Computed values

compound, symmetry, theory, remark, energy relative to the ordered F-43m structure [meV atom⁻¹]
ZrIrAs, P4/nmm, optB88-vdW, doubtful: it includes the strain energy of another functional's geometry, 392.5
TaNbWMo, P4/nmm, HSE, doubtful: it includes the strain energy of another functional's geometry, -4.692
MgLaYAl, P4/nmm, MACE-MPA-0 (machine-learned potential), -, 15.89
SnSiO4, P4122, r²SCAN, -, 31.18